Simulation summary

1. Ra2YMoO6 (space group Fm-3m), +1.5% isotropic strain within the (001) plane: GAM calculated E_g 0.0 eV
2. AlInSi2S6 (space group Cm), +1.2% uniaxial strain along [100]: r²SCAN+D3(BJ) calculated E_g 1.4 eV
3. In2Se2BrI (space group Cm), on the lattice of In2Te2BrI: RS-DDH calculated E_g 3.1 eV
4. AlPSiS (space group P3m1): HSE06+D3(BJ) calculated E_g 1.7 eV
5. NaLiAg2HfS4 (space group P-42m): r²SCAN calculated E_g 2.1 eV
6. Al8P5Sb3 (space group Pm), (010) biaxial strain, ε_∥ = +2.25%, ε_⊥ = 0: GGA-PBEsol calculated E_g 0.4 eV
7. Ni2CuIn3 (space group Cmmm): HISS calculated E_g 0.0 eV
8. KLi3O2 (space group Pn-3m): LDA calculated E_g 2.5 eV
9. Be2Zn4S2Te3Se (space group C2): HSE calculated E_g 2.3 eV
10. SbOCl2Br (space group C2/m): HSE06+D3(BJ) calculated E_g 2.2 eV
11. Hf3NbAl2 (space group C2/m): HSE calculated E_g 0.0 eV
12. Cs3F2I (space group P-3m1): GGA-PBEsol calculated E_g 3.3 eV